At the PBE0-D3(BJ) level, the gas-phase reaction Al(tBu)Cl2 → AlHCl2 + Me2C=CH2 (remark: the same calculation in ωB97M-V missed its lab check) shows a ΔH‡_298K for a single step of 141.5 kJ/mol and a STS − S_reactants at 298 K and 1 bar, single step of -25 J/(mol K).